(112̄0) InGaAlN₃ surface in P3m1, t_film = 9.8 Å; vdW-DF2; computed direct gap E_g,dir 1.095 eV